Computed values

Q: What does one-shot HSE06 on r2SCAN+rVV10 orbitals and geometries give for a freestanding HfO₂ membrane with (-111) faces and 6 cation layers, derived from the monoclinic P21/c polymorph (bare, doped with 1 Zr for Hf per 44 Å² cell, dopants in the middle layers) (remark: not checked against measurements)?
A: The solution energy (taking up monoclinic ZrO2 and giving off monoclinic HfO2) is 0.001 eV per Zr.